DFT results

formula, space group, system, measured, theory, result
cubic MnZrF₆, -, -, -, TPSS, largest spin moment on one atom 4.629 μB
MnTlSn, I4mm, -, -, sX-LDA, largest spin moment on one atom 4.601 μB
Cu₆SiO₈, F4̄3m, -, -, SCAN, largest spin moment on one atom 0.599 μB
LiFeF₆, P312, lattice fixed to that of LiRuF₆, -, DD-PBE0, largest spin moment on one atom 2.875 μB
AgCu2AlO4, I-42m, -, -, HISS, largest spin moment on one atom 0.794 μB
CoGa₂Se₄, I4̄2m, (001) plane strained biaxially by -1.5%, -, r2SCAN+rVV10, "largest spin moment on one atom 2.366 μB; energy relative to the unstrained cell 2.893 meV/atom; mean in-plane stress, positive in tension -1.356 GPa"
CsNdO₂, R3̄m, external pressure of 2 GPa, -, r²SCAN, largest spin moment on one atom 2.912 μB
InGaAlVAs4, Pm, +0.8% uniaxial strain along [100], -, r2SCAN0, "largest spin moment on one atom 2.010 μB; energy relative to the unstrained cell 0.449 meV/atom; uniaxial stress, positive in tension 0.740 GPa"
RbCrS₂, R3m, -, -, MS-B86bl, largest spin moment on one atom 3.049 μB
Hg₂MnZnS₂Se₂, P1, (001) plane strained biaxially by -1.5%, -, r2SCAN+rVV10, largest spin moment on one atom 4.326 μB
MnS₂, Pa3̄, -, "MnS2 (pyrite, Pa-3): ordered moment = 5 μB (for Mn)", TM, largest spin moment on one atom 1.070 μB
CoFBr, P2₁/m, lattice fixed to that of CoFCl, -, rVV10, largest spin moment on one atom 2.504 μB
Cs₂MnI₅Br, I4mm, -, -, MS-PBEl, largest spin moment on one atom 3.385 μB
Cs₂MoOBr₅, I4mm, -, -, DFT-LDA, largest spin moment on one atom 0.757 μB
VPbO₂, R3̄m, uniaxially strained by -2% along [112̄0], -, HSE, largest spin moment on one atom 1.683 μB
NaMoGa₂F₆, Fm3̄m, -, -, PBEsol+SOC, "largest spin moment on one atom 2.476 μB; largest orbital moment on one atom, in size 0.075 μB"